Crystal  Symmetry  Case  Method  Remark  Result  measured
K<sub>2</sub>HfMoS<sub>6</sub>  P4/mmm  under 6 GPa  r²SCAN  doubtful  DOS within ~0.2 eV of E<sub>F</sub> 0.378 states/eV per atom  -
Sr3Ge2As4  P21/c  +1% biaxial strain in the (001) plane  PET-MAD-S 1.6 (machine-learned potential)  -  ΔE vs. the undeformed cell 1.213 meV/atom; mean in-plane stress σ<sub>∥</sub> (positive = tensile) 0.704 GPa  -
Al3As2Sb  Imm2  +2.4% uniaxial strain along [100], other dimensions held  GGA-PBEsol  doubtful  static dielectric constant ε<sub>0</sub> 13  -
ordered In<sub>0.5</sub>Ga<sub>0.5</sub>Te  I222  -1% (010) biaxial strain  MACE-MPA-0 (machine-learned potential)  -  ΔE vs. the undeformed cell 0.909 meV/atom; mean in-plane stress σ<sub>∥</sub> (positive = tensile) -0.471 GPa  -
MgCdSeTe  P3m1  -  PBE0@PBE  -  calculated E<sub>g</sub>^dir 2.345 eV  -
titanium orthosilicate (TiSiO<sub>4</sub>)  P2  -  MACE-MPA-0+D3(BJ) (machine-learned potential)  without LO-TO splitting  highest phonon wavenumber at q = 0 (without LO–TO splitting) 1023 cm^-1  -
AuO2  I41/amd  -  PBE+D3(BJ)  doubtful  heat of formation 0.3 eV atom⁻¹  -
rutile hafnium(IV) oxide  P4<sub>2</sub>/mnm  -  GGA-PBEsol  -  unit-cell parameter a 4.811 angstrom; lattice constant c 3.198 angstrom; crystallographic density D<sub>x</sub> 9.444 g/cm3; average nearest-neighbor distance 2.076 angstrom; d<sub>min</sub>(Hf–first shell) 2.076 angstrom; longest Hf bond length in the first coordination shell 2.077 angstrom  HfO2 (phase not stated): density = 10.108 g/cm³ (X-ray diffraction)